Calculated properties

YNiC (I4₁md, #109); DFT-r2SCAN; calculated density 6.62 g cm⁻³; decomposition energy (negative if stable) 254 meV atom⁻¹; E_coh 5.68 eV atom⁻¹; N(EF) 0.63 per eV per atom
Ag₂TaNbO₆ (R3, #146); DFT-r2SCAN; calculated density 7.98 g cm⁻³; decomposition energy (negative if stable) 10 meV atom⁻¹; E_coh 5.87 eV atom⁻¹
LaH₂Se₂Cl (P2₁/m, #11); DFT-r2SCAN; calculated density 4.28 g cm⁻³; decomposition energy (negative if stable) 12 meV atom⁻¹; E_coh 3.78 eV atom⁻¹
Rb₄K₆Tl₅Cl₁₅ (Immm, #71); r2SCAN+rVV10; calculated density 3.66 g cm⁻³; decomposition energy (negative if stable) 16 meV atom⁻¹; E_coh 3.26 eV atom⁻¹
Bi₂AlSe₄Br (C2/m, #12); r2SCAN+D4; calculated density 6.62 g cm⁻³; decomposition energy (negative if stable) 22 meV atom⁻¹
YTe2Se (Cmcm); r2SCAN+rVV10; calculated density 6.31 g cm⁻³; decomposition energy (negative if stable) 28 meV atom⁻¹; E_coh 4.26 eV atom⁻¹; N(EF) 0.15 per eV per atom
ZnBeGe2N4 (Pmn21); r2SCAN+rVV10; calculated density 5.65 g cm⁻³; decomposition energy (negative if stable) 19 meV atom⁻¹; E_coh 4.70 eV atom⁻¹
Lu₄N₃ (Pm3̄m, #221); DFT-r2SCAN; calculated density 11.61 g cm⁻³; decomposition energy (negative if stable) 115 meV atom⁻¹; E_coh 6.18 eV atom⁻¹; N(EF) 0.38 per eV per atom
BaPd₂Bi₂ (P2₁/m, #11); r2SCAN+rVV10; calculated density 9.80 g cm⁻³; decomposition energy (negative if stable) -56 meV atom⁻¹; E_coh 3.95 eV atom⁻¹; N(EF) 0.49 per eV per atom
Ag2ZnGeS4 (Pmn21); r2SCAN+rVV10; calculated density 4.74 g cm⁻³; decomposition energy (negative if stable) 13 meV atom⁻¹; E_coh 3.51 eV atom⁻¹ [expt.: Ag2ZnGeS4 (tetragonal): density 4.6799 g/cm³ (calculated from X-ray cell)]
KLi₂BN₂ (I4/mmm, #139); DFT-r2SCAN; calculated density 2.16 g cm⁻³; decomposition energy (negative if stable) -48 meV atom⁻¹
ZrTi₂O (Cmmm, #65); DFT-r2SCAN; calculated density 5.67 g cm⁻³; decomposition energy (negative if stable) -41 meV atom⁻¹; N(EF) 0.56 per eV per atom
Ag₂PtBr₆ (I4/m, #87); r2SCAN+rVV10; calculated density 6.14 g cm⁻³; E_coh 2.72 eV atom⁻¹
KBaP (P6₃/mmc, #194); r2SCAN+rVV10; calculated density 3.72 g cm⁻³; E_coh 3.14 eV atom⁻¹
ZrVSb (I4/mmm, #139); DFT-r2SCAN; calculated density 7.49 g cm⁻³; E_coh 4.84 eV atom⁻¹; N(EF) 0.57 per eV per atom
Lu₂Fe₂Ge₂C (C2/m, #12); DFT-r2SCAN; calculated density 9.34 g cm⁻³; E_coh 5.31 eV atom⁻¹; N(EF) 0.43 per eV per atom
LiThCuP₂ (P3̄m1, #164); DFT-r2SCAN; calculated density 6.28 g cm⁻³; decomposition energy (negative if stable) 21 meV atom⁻¹; E_coh 4.68 eV atom⁻¹
LiSbTe₂ (Fd3̄m, #227); DFT-r2SCAN; calculated density 5.57 g cm⁻³; decomposition energy (negative if stable) 26 meV atom⁻¹; E_coh 2.67 eV atom⁻¹
CsInTe₂ (I4/mcm, #140); r2SCAN+rVV10; calculated density 5.38 g cm⁻³; decomposition energy (negative if stable) -72 meV atom⁻¹; E_coh 3.03 eV atom⁻¹
Li₁₀Zr₆S₁₇ (C2/m, #12); DFT-r2SCAN; calculated density 3.18 g cm⁻³; decomposition energy (negative if stable) 23 meV atom⁻¹; E_coh 4.75 eV atom⁻¹
ThGeTe₄ (Cmc2₁, #36); rev-vdW-DF2; calculated density 6.80 g cm⁻³; decomposition energy (negative if stable) 35 meV atom⁻¹
Mo₂GaAlB₂ (Amm2, #38); DFT-r2SCAN; calculated density 7.44 g cm⁻³; decomposition energy (negative if stable) 14 meV atom⁻¹; E_coh 5.42 eV atom⁻¹; N(EF) 0.22 per eV per atom
Rb2SiF6 (Fm-3m); DFT-r2SCAN; calculated density 3.51 g cm⁻³; decomposition energy (negative if stable) -85 meV atom⁻¹; E_coh 4.69 eV atom⁻¹ [expt.: density 3.332 g/cm³ (293 K)]
ZrNiAl₅ (P4/mmm, #123); DFT-r2SCAN; calculated density 4.20 g cm⁻³; decomposition energy (negative if stable) 21 meV atom⁻¹; E_coh 4.55 eV atom⁻¹; N(EF) 0.31 per eV per atom